Ba16Ru3O20 (Immm) was studied in r2SCAN, where its theoretical density equals 6.24 g/cm³, its energy above the convex hull of competing phases equals 26 meV/atom, its cohesive energy equals 5.27 eV/atom and its N(E$_{F}$) equals 0.14 per eV per atom.

LiY2AgTe4 (P-4) was studied in r2SCAN+rVV10, where its theoretical density equals 5.62 g/cm³, its energy above the convex hull of competing phases equals 30 meV/atom and its cohesive energy equals 4.21 eV/atom.

Within r2SCAN, Ag$_{15}$Hg$_{2}$Al$_{15}$O$_{32}$ (Cm) is found to have a theoretical density of 6.74 g/cm³, an energy above the convex hull of competing phases of 40 meV/atom and a cohesive energy of 4.98 eV/atom.

Within r2SCAN, MnSiTe$_{3}$ (Cc) is found to have a theoretical density of 4.95 g/cm³, an energy above the convex hull of competing phases of 64 meV/atom and a cohesive energy of 3.18 eV/atom.